First-principles data

r2SCAN + spin-orbit coupling predicts that electrons in Mg2Al2S5 (space group P-3m1) has a thermopower at 900 K for a doping level of 1e+18 cm⁻³ of -701 uV/K, a thermopower at 900 K for a doping level of 1e+19 cm⁻³ of -503 uV/K, a thermopower at 900 K for a doping level of 1e+20 cm⁻³ of -307 uV/K and a thermopower at 900 K for a doping level of 1e+21 cm⁻³ of -123 uV/K.
HSE06 + spin-orbit coupling predicts that electrons in Ba3Ga4O9 (space group P-1) has a thermopower at 900 K for a doping level of 1e+18 cm⁻³ of -515 uV/K, a thermopower at 900 K for a doping level of 1e+19 cm⁻³ of -319 uV/K and a thermopower at 900 K for a doping level of 1e+20 cm⁻³ of -141 uV/K.
r2SCAN + spin-orbit coupling gives negative charge carriers (e⁻) in K2CdN12 (space group C2/m, #12) a thermopower at 900 K for a doping level of 1e+18 cm⁻³ of -764 uV/K, a thermopower at 900 K for a doping level of 1e+19 cm⁻³ of -565 uV/K, a thermopower at 900 K for a doping level of 1e+20 cm⁻³ of -366 uV/K and a thermopower at 900 K for a doping level of 1e+21 cm⁻³ of -160 uV/K.
HSE06 + spin-orbit coupling gives p-type carriers in Ga3AsS3 (space group Cm, #8) a thermopower at 900 K for a doping level of 1e+18 cm⁻³ of 665 uV/K, a thermopower at 900 K for a doping level of 1e+19 cm⁻³ of 467 uV/K, a thermopower at 900 K for a doping level of 1e+20 cm⁻³ of 270 uV/K and a thermopower at 900 K for a doping level of 1e+21 cm⁻³ of 80 uV/K.